First-principles data

| Crystal | Space group | Method | Result |
|---|---|---|---|
| KLiIn2Br8 | I-4m2 | r2SCAN+rVV10 | avg. Bader charge (K) 0.85 e; avg. Bader charge (Li) 0.95 e; avg. Bader charge (In) 1.47 e; avg. Bader charge (Br) -0.59 e |
| monoclinic Sr$_{6}$Te$_{3}$Se$_{2}$S | #12 | r2SCAN+rVV10 | modulus of elasticity in shear 27.3 GPa; Young's modulus (Y) 67.3 GPa; Poisson's ratio 0.23; mass per unit volume 4.61 g/cm^3; incompressibility K 42.1 GPa; A$_{U}$ 0.74 |